- tetragonal lithium aluminium oxide (I-42d): HSE06 calculated band gap 6.97 eV